When Cu₄ZnCdSi₂S₄Se₄ in P1, triclinic (+1% uniaxial strain along [010], other dimensions held) is calculated with r2SCAN, the harmonic average of the effective mass of holes over crystal directions is 0.485 m_e, the elastic strain energy is 0.670 meV per atom and the σ (uniaxial, tension positive) is 1.208 GPa.